DFT results

PH adsorption on Ni-terminated δ-Ni2Si(100), axes ordered b < a < c
functional: rev-vdW-DF2
nearest-neighbour P_ads–Ni_surf distance: 2.20 Å
nearest-neighbour P_ads–Si_surf distance: 2.81 Å
internal P-H bond length of the adsorbate: 1.44 Å

PH3 on the Ni/Si-terminated NiSi(010) surface (b < a < c setting)
functional: rev-vdW-DF2
nearest-neighbour P_ads–Ni_surf distance: 2.21 Å
longest P-H bond length in the adsorbate: 1.43 Å

PF2 on Al/Ni-terminated NiAl(110)
functional: rev-vdW-DF2
nearest-neighbour P_ads–Ni_surf distance: 2.15 Å
nearest-neighbour P_ads–Al_surf distance: 2.74 Å
internal F-P bond length of the adsorbate: 1.62 Å